compound; case; functional; remark; result
the reaction CH3C(CH3)OH* → CH3C(CH2)OH* + H* on Rh(111); -; r²SCAN+rVV10//rev-vdW-DF2; "the same calculation in rev-vdW-DF2 missed its lab check; the slab's lower magnetic state isn't used"; barrier height from the adsorbed reactant to the transition state 0.51 eV
the reaction Al(CH3)* → Al* + CH3* on Mo(111); -; RPBE//rev-vdW-DF2; -; barrier height from the adsorbed reactant to the transition state 0.20 eV
the reaction CH3C(CH)CC(CH2)CH3* → CH3C(CH)CC(CH)CH3* + H* on Ru(10-11); -; RPBE//rev-vdW-DF2; -; barrier height from the adsorbed reactant to the transition state 0.50 eV
CH3C(CH3)NH(ads) → CH3C(CH3)N(ads) + H(ads) on Si-terminated TaSi2(10-12); -; rev-vdW-DF2; "this method missed its lab check; the surface itself rearranges"; "barrier height from the adsorbed reactant to the transition state 0.96 eV; energy of the activated complex relative to the reactant in the gas phase -0.81 eV"
surface step SiCl2I(ads) → SiClI(ads) + Cl(ads) on CsCl-structured RuSi(110) with mixed Ru/Si termination; -; optB88-vdW//rev-vdW-DF2; "the same calculation in rev-vdW-DF2 missed its lab check; the saddle has no imaginary mode on a rigid slab"; barrier height from the adsorbed reactant to the transition state 0.85 eV
Ir(111) surface reaction cyclo[CH(O)CHCH2CH2CHCH]* → 1,3-cyclohexadiene* + O*; chd: 1,3-cyclohexadiene; r²SCAN+rVV10//rev-vdW-DF2; the same calculation in rev-vdW-DF2 missed its lab check; barrier height from the adsorbed reactant to the transition state 1.12 eV
the reaction cyclo[CH(SiCl)CHCHCHCH]* → cyclo[CH(Si)CHCHCHCH]* + Cl* on Co/Si-terminated CoSi2(110); -; rev-vdW-DF2; this method missed its lab check; barrier height from the adsorbed reactant to the transition state 0.58 eV
the reaction SiCl2I2* → SiClI2* + Cl* on Si-terminated NiSi2(111); -; optB88-vdW//rev-vdW-DF2; "the same calculation in rev-vdW-DF2 missed its lab check; a lower path, on which other bonds change too, may exist"; "barrier height from the adsorbed reactant to the transition state 0.77 eV; energy of the activated complex relative to the reactant in the gas phase 0.04 eV"
the reaction Ti(NH)F3* → Ti(HF)NF2* on N/Ti-terminated TiN(100); -; optB88-vdW//rev-vdW-DF2; the same calculation in rev-vdW-DF2 missed its lab check; barrier height from the adsorbed reactant to the transition state 2.50 eV
reaction cyclo[C(CHC)CCHCHCH]* → cyclo[CCCHCHCH]* + CHC* on Al-terminated RuAl(100); -; optB88-vdW//rev-vdW-DF2; the same calculation in rev-vdW-DF2 missed its lab check; barrier height from the adsorbed reactant to the transition state 1.36 eV
ligand dissociation (Al(CH3CH(CH2)CH3)3Br* → Al(CH3CH(CH2)CH3)2Br* + CH3CH(CH2)CH3*) on the Al termination of Al3Ta(110); -; RPBE//rev-vdW-DF2; only an estimate, as no saddle converged; barrier height from the adsorbed reactant to the transition state 0.52 eV
CH3CH2CHC(ads) → CH3CHCHC(ads) + H(ads) on Si-terminated tetragonal WSi2(112); -; r²SCAN+rVV10//rev-vdW-DF2; the same calculation in rev-vdW-DF2 missed its lab check; barrier height from the adsorbed reactant to the transition state 0.56 eV
decomposition of surface-bound Al(CH3)2ClI to surface-bound Al(CH3)ClI and CH3 on aluminum-terminated Al3Ti(110); -; RPBE//rev-vdW-DF2; further bonds break past the saddle; barrier height from the adsorbed reactant to the transition state 0.99 eV
splitting of adsorbed CH2CHCHCH into adsorbed CHCHCHCH and one hydrogen adatom on the silicon-terminated (10-11) plane of hexagonal MoSi2; -; optB88-vdW//rev-vdW-DF2; "the same calculation in rev-vdW-DF2 missed its lab check; the barrier may be far too high, as the path may not begin at the reactant's lowest pose"; barrier height from the adsorbed reactant to the transition state 0.96 eV